As measured, undoped MgO (magnesia, Fm-3m) has a band gap of 7.8 eV.
Q: What does r2SCAN0 give for F on the O site (F_O) in periclase (MgO) (1 in 16) (remark: doubtful: the moment doesn't fit the electron count, so bands are partly filled on this k-mesh)?
A: The theoretical widest gap near the Fermi level is 6.040 eV, the theoretical gap between filled and empty levels is 0.000 eV, the net spin moment of the cell is 0.750 μB and the largest spin moment on one atom is 0.018 μB.